When La4Pt3AuGe8 (Cm) is calculated with r²SCAN, the average volume per atom is 21 Å3/atom.
We ran vdW-DF-cx on AlTe (aluminium monotelluride) (Fm3̄m) and found that its average volume per atom is 25 Å3/atom.
We ran HSEsol on Pt₂CuAl (Pmmm) and found that its average volume per atom is 13 Å3/atom.
When ilmenite-type magnesium metastannate (R3̄) is calculated with r²SCAN, the average volume per atom is 11 Å3/atom.